formula & system & theory & remark & result \\
\hline
densified amorphous SiO2 & reaction Si-O + NH3 → Si-NH2 + H-O of one molecule with one Si-O bond, at one 1.61 Å bond picked as typical, with the attacked Si bonded to 4 O, and the leaving O to 2 Si at an angle of 148° to the bond & transition-state theory on r2SCAN+rVV10 & not checked against measurements; the glass is a bond-switching model; may be several orders of magnitude too high; a higher saddle may lie on the way; no tunnelling or back reaction & log10 of the first-order rate constant in s⁻¹ at 25 °C for a molecule adjacent to the bond -30.4; log10(r/s⁻¹) for the per-bond rate r at 25 °C and an equilibrium gas pressure of 1 bar -35.0 \\
fluorinated wurtzite ZnO(10$\bar{1}$0) with 11.9 F/nm² & ligand transfer F* + TiBr4 → Br* + TiFBr3, which hands Br to a top Zn atom (originally bonded to 4 F and 1 O), 1.34 nm² cell & transition-state theory on rev-vdW-DF2//r2SCAN+rVV10 & r2SCAN+rVV10 missed its lab check on barriers; a higher saddle may lie on the way; a ligand has nearly transferred in the adsorbed state; a lower path may exist; the barrier may be largely the molecule's release from another site; the surface is metastable, as it has a lower form & log10 of the rate coefficient in s⁻¹ for crossing the activation barrier from the adsorbed state, 150 °C 8.6; log10 of the rate coefficient in s⁻¹ for crossing the activation barrier from the adsorbed state, 250 °C 9.6; log10 of the rate coefficient in s⁻¹ for crossing the activation barrier from the adsorbed state, 350 °C 10.3 \\
amorphous Ga-Zn oxide (Ga:Zn = 1:1) & O atom (bonded to 2 Ga and 2 Zn; 2.51 Å from the defect) at interstitial H (charge -1; as H on metal; nearest metals Ga at 1.6 Å, Zn at 2.2 Å, Ga at 2.5 Å, Zn at 2.9 Å and Zn at 3.0 Å) & r2SCAN & not checked against measurements; a learned potential made the glass; usually not the lowest form at this charge; without the cell's charged background, about 0.2 eV higher per unit of positive charge; with the core hole its sign may differ & O 1s binding energy shift without final-state effects, relative to the O average in the defect-free film 0.26 eV; change in the atom's initial-state O 1s binding energy on introducing the defect -0.62 eV \\
non-crystalline In–Ga–Zn oxide with [In]:[Ga]:[Zn] = 2:1:3 & O atom (neighbours Ga at 1.93 Å (which has 4 O), Zn at 1.97 Å (4 O), Ga at 2.01 Å (5 O), Zn at 2.19 Å (5 O)), defect-free, quenched sample 2, 1 eV broadening, energy scale calibrated to ZnO's measured peak & r2SCAN with a full core hole & such values missed their lab check; a learned potential made the glass & O K-edge absorption onset at a cross section of 0.25 Mb 532.78 eV; center of gravity of the O K-edge absorption from 528 to 548 eV 538.61 eV; O K-edge XANES peak energy (peak 1 of 2) 534.8 eV; absorption peak position E$_{peak}$ at the O K edge (peak 2 of 2) 539.5 eV \\